Computed values

Compound; Symmetry; Case; Theory; Remark; Result
Ni atom inserted into amorphous Y2Si2O7; -; +2 charge state, Fermi level at the middle of the gap, averaged over supercells using the most stable site in each; r2SCAN; "not checked against measurements; a learned potential made the glass"; "solution energy with respect to elemental bulk Ni 1.51 eV; E_sol (ref. free Ni atom) -3.08 eV"
vanadium carbide (VC); Fm-3m, #225; F_{i} defect, energetically most favorable site, F dislodges C and takes its place, 6 V and 4 C around F, host C moved off regular sites, for HF decomposing to dissolved F and free H2; RPBE on rescaled r²SCAN geometries; "not checked against measurements; run without spin, though r2SCAN would give the crystal moments"; "solution energy without ZPE correction 2.94 eV; solution energy including r2SCAN zero-point energy 2.89 eV"
tantalum (Ta); Im-3m, #229; Sb_{Ta} defect; r2SCAN; not checked against measurements; Sb defect formation energy (reference: elemental bulk Sb) -0.47 eV
amorphous As2Se3; -; one NH3 molecule, at one cell's lowest site, centred 1.93 Å from the nearest atom of the undisturbed glass, closest contact N to As 2.05 Å; PBE0-D3(BJ) on r²SCAN+rVV10 geometries; "not checked against measurements; a learned potential made the glass; bonds of the glass change"; incorporation energy E_inc (free-gas reference, negative means bound) -0.82 eV
titanium aluminum nitride (Ti2AlN); P63/mmc, #194; F bound to the N vacancy, F coordinated by 6 Ti, vacancy formation energy included, F from HF releasing H2, removed N referenced to elemental N; RPBE on rescaled r²SCAN geometries; not checked against measurements; "solution energy without ZPE correction 3.91 eV; solution energy including r2SCAN zero-point energy 3.86 eV"
Ir atom inserted into amorphous Si4O5N2; -; +3 charge state, Fermi level at the middle of the gap, averaged over supercells using the most stable site in each; HSE06 on r²SCAN geometries; "not checked against measurements; a learned potential made the glass"; E_sol (ref. free Ir atom) 2.10 eV
tantalum nitride (TaN); P-62m, #189; Al_{N} defect, chemical potentials bounded by the elemental phases or spontaneous vacancy formation, competing compounds not considered; PBEsol on r²SCAN geometries; "not checked against measurements; may not be converged with the cell's size"; "Al impurity formation energy in the Ta-rich limit, referenced to bulk Al 6.32 eV; Al impurity formation energy in the N-rich limit, referenced to bulk Al 9.01 eV"
RuTi; Pm-3m; Cl trapped at a vacancy of Ti, Cl next to 8 Ru and 5 Ti, including the vacancy's formation, Cl taken from Cl2 gas, removed Ti referred to the pure element; r²SCAN+rVV10 on rescaled r²SCAN geometries; not checked against measurements; "solution energy without ZPE correction 4.58 eV; solution energy including r2SCAN zero-point energy 4.59 eV"
niobium trialuminide (NbAl3); I4/mmm, #139; W_{Nb} defect; RPBE on r²SCAN geometries; not checked against measurements; defect formation energy of dissolved W, chemical potentials fixed by bulk W and bulk Nb 1.08 eV
tantalum carbide (TaC); Fm-3m, #225; P bound to the C vacancy, P adjacent to 6 Ta, relative to the defect-free crystal and gas-phase P2, pure C as reservoir for the removed C; PBEsol on rescaled r²SCAN geometries; not checked against measurements; "solution energy without ZPE correction 0.95 eV; solution energy including r2SCAN zero-point energy 1.01 eV"
amorphous phase of Hf2Si2O5N2; -; one He atom, lowest-energy solute site in one amorphous cell, centred 2.55 Å from the nearest atom of the solute-free host, minimum solute–host separation r(He–O) = 2.59 Å; r²SCAN on r²SCAN+rVV10 geometries; "not checked against measurements; a learned potential made the glass; a structure isn't fully relaxed"; incorporation energy E_inc (free-gas reference, negative means bound) 0.13 eV
amorphous Al3O3N; -; one Kr atom, at one cell's lowest site, centred 1.05 Å from the nearest atom of the undisturbed glass, closest contact Kr to Al 2.58 Å; r²SCAN+rVV10; "not checked against measurements; a learned potential made the glass; bonds of the glass change"; "incorporation energy E_inc (free-gas reference, negative means bound) 2.00 eV; zero-point energy correction to the solution energy 0.02 eV"